Simulation summary

Task: estimate the HSE result for an O vacancy near the Al2O3/In-terminated InAs(001) interface (3.2 Å into the amorphous Al2O3 from interface 2, the lower cation-terminated (001) face of InAs against Al2O3, at a site bonded to 3 Al) (remark: one site in one model; this method missed its lab check).
Answer: isotropic Al-27 hyperfine coupling of the atom with the most spin (charge state +1) 558.9 MHz